DFT results

rhombohedral PuK2CsCl6 (R3, rhombohedral) by HSE06 hybrid DFT -> computed band gap E_g 3.8 eV
Fe2HBr6 (P-1) by HSE06 hybrid DFT -> computed band gap E_g 2.1 eV
orthorhombic MgLiNaF4 (Imma, orthorhombic) by HSE06 hybrid DFT -> computed band gap E_g 8.8 eV
Rb3Cd2Cl4F3 (Imm2) by HSE06 hybrid DFT -> computed band gap E_g 4.8 eV
tetragonal BiMg2Rb2As (P4mm, tetragonal) by HSE06 hybrid DFT -> computed band gap E_g 1.2 eV
monoclinic VMgY2O6 (C2/m, monoclinic) by HSE06 hybrid DFT -> computed band gap E_g 3.0 eV
trigonal Pt3P2S8 (P-3m1, trigonal) by HSE06 hybrid DFT -> computed band gap E_g 2.9 eV
orthorhombic SrBaH2Se (Cmcm, orthorhombic) by HSE06 hybrid DFT -> computed band gap E_g 3.4 eV